Relaxed structures from a DFT study of Hf on Y's site next to Zr on Y's site in Y2O3 (Ia-3); on the Y site with 6 O at 2.25 to 2.33 Å

They can include metastable forms, forms that only their symmetry keeps from distorting, and reference structures, such as a clean host or a free molecule. Many lattices were held, and may come from another functional. Learned potentials proposed many of the starting structures, and made any amorphous part.

A supercell with the defect (1 Hf, 96 O, 62 Y and 1 Zr atoms), relaxed in r2SCAN:
160
Lattice="0 -10.6089 -10.6089 -10.6089 10.6089 0 10.6089 0 -10.6089" pbc="T T T"
O 6.796 -6.677 -20.195
O 9.576 -9.114 -19.843
O 1.369 -1.032 -19.742
Y 7.613 -5.299 -18.583
Y -2.316 0.001 -18.56
Y 5.303 -2.642 -18.238
Y 0.003 2.657 -18.219
O 9.231 -6.345 -17.41
O 3.917 -4.243 -17.423
O 1.364 1.038 -17.401
O 6.354 -6.796 -17.332
O 1.041 -3.818 -17.278
O -1.048 -1.488 -17.284
O 6.783 -3.923 -16.986
O 3.807 -1.377 -16.963
O -1.518 1.376 -16.945
Y 5.283 -5.315 -15.963
Y 5.266 -10.598 -15.877
Y 7.955 -7.593 -15.932
Y 0.011 -5.313 -15.905
Y 10.59 -5.3 -15.896
Y 2.652 -2.992 -15.91
Y -2.658 -2.304 -15.91
Y -0.01 0.007 -15.897
Y 2.648 2.309 -15.907
O -1.491 -3.932 -14.869
O 9.105 -3.938 -14.874
O 1.484 -1.38 -14.869
O 3.947 -6.771 -14.786
O -3.92 1.511 -14.759
O 4.255 -3.832 -14.553
O 6.691 -6.277 -14.544
O -4.262 -1.469 -14.533
O 6.344 -1.488 -14.542
O 1.048 1.488 -14.53
O -1.051 3.795 -14.52
O 3.71 -9.87 -14.436
O 1.385 -4.269 -14.408
O -1.396 -1.037 -14.412
O 3.926 1.04 -14.415
Y -0.001 -2.65 -13.602
Zr 5.615 -7.704 -13.402
Y -2.308 -5.303 -13.26
Y 3.007 -5.324 -13.275
Y -3.029 0.01 -13.257
Y 2.305 -0.003 -13.252
Y 7.612 -0.003 -13.264
Y -2.373 5.181 -13.147
Y -0.002 -7.965 -12.916
Y 5.304 -2.652 -12.926
Y -5.332 -2.635 -12.933
Y 0.008 2.654 -12.898
O -6.821 -0.987 -12.182
O 1.386 -6.382 -12.107
O -3.936 -4.24 -12.127
O 6.71 -4.158 -12.111
O 3.923 -1.051 -12.098
O -1.415 1.047 -12.105
O 1.418 4.268 -12.094
O 4.254 -6.878 -12.042
O -1.045 -3.816 -11.989
O 1.042 -1.497 -11.983
O -4.401 1.434 -12.047
O 6.35 1.498 -11.989
O 4.274 3.821 -11.987
O -1.025 6.792 -11.958
O 1.585 -9.326 -11.764
O -1.486 -6.687 -11.654
O 3.826 -3.97 -11.674
O -3.865 -1.372 -11.653
O 6.802 -1.35 -11.645
O 1.493 1.378 -11.645
O -1.346 3.915 -11.561
Y -2.738 2.394 -10.716
Y -5.187 5.223 -10.693
Y 2.67 -7.635 -10.623
Y 0.006 -5.309 -10.613
Y -2.659 -2.986 -10.621
Y -7.983 -2.3 -10.617
Y 2.662 -2.331 -10.615
Y -5.356 0.01 -10.616
Y -0.02 0.021 -10.6
Y 5.301 -0.002 -10.611
Y 10.6 -0.001 -10.605
Y 7.952 2.309 -10.611
Y 2.661 2.999 -10.605
Y 0.036 5.315 -10.585
Y -2.647 7.63 -10.603
O 1.493 -3.939 -9.567
O -1.503 -1.377 -9.573
O 3.811 1.377 -9.554
O -1.478 9.248 -9.565
O -6.826 1.371 -9.549
O -3.785 3.921 -9.467
O 1.523 6.703 -9.538
O -6.375 -1.501 -9.261
O 1.051 -6.822 -9.246
O -4.259 -3.802 -9.247
O 4.261 -1.495 -9.233
O -3.956 1.042 -9.165
O -1.036 1.5 -9.221
O 1.077 3.811 -9.2
O -6.672 4.239 -9.164
O -4.236 6.786 -9.235
O -1.377 -4.262 -9.133
O 1.378 -1.047 -9.116
O 6.685 1.046 -9.118
O 3.937 4.271 -9.117
O -1.357 6.365 -9.093
Y 0 -2.654 -8.306
Y -5.302 2.657 -8.289
Y 5.304 2.651 -8.306
Y 0.004 7.96 -8.283
Y 2.327 -5.315 -7.971
Y -2.32 0.024 -7.989
Y 2.992 -0.004 -7.952
Y -7.627 0.001 -7.947
Y -2.977 5.312 -7.939
Y 2.315 5.296 -7.94
Y 0.013 2.638 -7.606
Y -5.299 7.948 -7.625
O -3.933 -1.034 -6.812
O 1.391 1.032 -6.75
O -1.358 4.251 -6.782
O -6.682 6.342 -6.794
O -3.936 9.576 -6.784
O 1.05 -3.805 -6.68
O -1.043 -1.494 -6.687
O -6.358 1.492 -6.678
O 4.265 1.503 -6.655
O -4.261 3.805 -6.655
O 3.806 -1.384 -6.354
O -9.114 3.926 -6.356
O -1.484 1.367 -6.333
O 1.536 3.911 -6.285
O -3.816 6.688 -6.335
Y -2.66 -2.328 -5.306
Y -5.303 0.001 -5.307
Y -0.017 -0.018 -5.311
Y -2.648 2.991 -5.3
Y -5.298 5.301 -5.302
Y -7.949 7.613 -5.305
Y 2.695 2.267 -5.231
O -3.811 1.377 -4.261
O -6.797 3.927 -4.259
O 1.537 -1.348 -4.149
O -1.023 3.788 -3.917
O -6.344 6.803 -3.934
O -1.38 -1.057 -3.813
O 1.055 1.381 -3.841
O -3.917 4.257 -3.805
O -9.23 6.357 -3.813
Y -0.046 -2.698 -2.99
Y -5.303 2.651 -2.996
Hf 2.246 -0.042 -2.671
Y -7.608 5.305 -2.655
O -1.368 1.045 -1.488
O -9.559 9.175 -1.438
O -6.8 6.712 -1.054
Y -5.306 5.315 -0.007
